{"compound": "Sr2ZrSnO6", "space_group": "P4/mmm", "method": "WC", "remark": "doubtful: it includes the strain energy of another functional's geometry", "ΔHf [eV per atom]": -2.8}
{"compound": "sulvanite copper niobium sulfide", "space_group": "No. 215", "method": "DFT (PBEsol)", "Poisson's ratio (Voigt–Reuss–Hill average)": 0.243, "longitudinal wave speed cL in a polycrystal [km s⁻¹]": 4.428, "isotropic aggregate VS [km s⁻¹]": 2.579, "Debye temperature ΘD from the average sound velocity [K]": 314.7}
{"compound": "AlGaAsSb", "space_group": "No. 25", "method": "DFT (PBEsol)", "Voigt–Reuss–Hill shear modulus [GPa]": 34.13, "Hill Young's modulus EH [GPa]": 86.10}
{"compound": "SiGeO4", "space_group": "No. 14", "system": "(001) biaxial strain, ε = +2.25%", "method": "DFT (PBEsol)", "effective mass of electrons [m₀]": 0.33}
{"compound": "Zr2SrPbO6", "space_group": "No. 65", "method": "MS2", "orientationally averaged effective hole mass (harmonic average) [m₀]": 0.520}
{"compound": "Sn2SSe3", "space_group": "No. 156", "method": "PBE+D3(BJ)+SOC", "N(E) within ~0.2 eV of EF [states/eV per atom]": 0.405}
{"compound": "WC-type MoN", "space_group": "P-6m2", "system": "+2.4% biaxial strain in the (0001) plane, other dimensions held", "method": "DFT (PBEsol)", "remark": "without LO-TO splitting", "highest optical phonon frequency at Γ [1/cm]": 472}
{"compound": "Fe11TiPr", "space_group": "No. 44", "method": "DFT (PBE)", "ΔHf [eV per atom]": 0.0}